Calculated properties

crystal; space group; case; theory; remark; result
BaSrCo4C4; I422; on the lattice of SrCaCo4C4; r2SCAN meta-GGA; -; DOS near E_F (about ±0.2 eV) 0.532 states/eV per atom
C8H28F6N2O4V2; P-1, #2; at 2 GPa; HSE06+D3(BJ); -; theoretical E_gap 4.52 eV
ferroelectric LiTaO3; R3c; -1% uniaxial strain along [1-100]; DFT (PBEsol); doubtful; hole conductivity effective mass (directional harmonic mean) 2.467 m_e
As3 Bi1 Ga5 N1; R3m, #160; -; BEEF-vdW; -; formation energy from the elements -0.05 eV per atom
Au2 Ba1 Mg2; I4/mmm, #139; -; MACE-MPA-0 (machine-learned potential); -; volume 25.8 Å³/atom
Ca5 Ga2 P4; Cmce, #64; -; PET-OMat-S (machine-learned potential); without LO-TO splitting; highest optical phonon frequency at Γ 313 cm^-1
Al1 Ba3 Ga1 Sn2; Imm2, #44; -; vdW-DF-cx; -; DOS near E_F (about ±0.2 eV) 0.366 states/eV per atom
Hf1 Pt2 Se6; C2/m, #12; -; DFT-LDA; -; theoretical E_gap 0.43 eV
NaFeP; P4/nmm; -; vdW-DF-cx; -; formation energy from the elements -0.48 eV per atom
Cd1 Ga2 Mg1 Pd4; P4/mmm, #123; -; MACE-MPA-0 (machine-learned potential); -; "modulus of rigidity (Hill average) 22.98 GPa; E_Hill 64.69 GPa; ν_VRH 0.407; aggregate compressional wave velocity V_P 3.990 km/s; S-wave velocity of the polycrystalline material 1.579 km/s; Debye characteristic temperature from elastic data 212.3 K"
Co1 Ni1 P1; P4/nmm, #129; -1.5% biaxial strain in the (100) plane; WC; -; "elastic strain energy 5.572 meV atom⁻¹; mean in-plane normal stress in the tension-positive convention -5.608 GPa"
Co3 Fe2 Mn5; P4/mmm, #123; +1% biaxial strain in the (100) plane; MEAM (force field); -; volume 11.7 Å³/atom
Br1 Cd1 Cl2 Cs1; P4/mmm, #123; -; CAM-B3LYP; -; theoretical E_gap 5.27 eV
Ba2 Mn1 O6 Te1; P4/mmm, #123; -; DFT (PBEsol); -; magnetization M 0.36 μ_B/atom
Y2As; P4/nmm; -; r2SCAN meta-GGA; -; "crystallographic density D_x 5.650 g/cm^3; mean nearest-neighbour (NN) spacing 2.975 Å; lattice constant a 4.278 Å; unit-cell parameter c 8.117 Å; ⟨d_NN⟩ (As site, 9-fold coordination) 3.086 Å"
C1 W2; P-31m, #162; +2% biaxial strain in the (11-20) plane; MACE-MPA-0 (machine-learned potential); -; volume 13.0 Å³/atom